Formula & Case & Theory & Remark & Classical thermal barrier for hole capture from the 1D configuration-coordinate model, starting charge state +2 [eV] & Marcus barrier height for hole trapping at the defect with charge +2 [eV] \\
\hline
wurtzite GaN & phosphorus-calcium pair (P$_{\mathrm{N}}$–Ca$_{\mathrm{Ga}}$), net magnetization 0 μB (q = +3), 1 μB (q = +2), metastable geometry for q = +3 & HISS & it has rearranged away from the named sites; one charge is never the lowest (negative U); the same atoms are lower as another defect; such barriers missed their lab check, and real ones can be far lower & 0.04 & 0.04 \\